r2SCAN meta-GGA gives Ru (P63/mmc) (in shear on (10-10) along [0001], other stresses relaxed) a bond length d of the most stretched Ru–Ru pair at a shear strain of 0% of 2.641 Å, a bond length d of the most stretched Ru–Ru pair at a shear strain of 1.4% of 2.659 Å, a bond length d of the most stretched Ru–Ru pair at a shear strain of 3.5% of 2.689 Å, a bond length d of the most stretched Ru–Ru pair at a shear strain of 7% of 2.746 Å, a bond length d of the most stretched Ru–Ru pair at a shear strain of 10.5% of 2.823 Å and a bond length d of the most stretched Ru–Ru pair at a shear strain of 12.2% of 2.872 Å.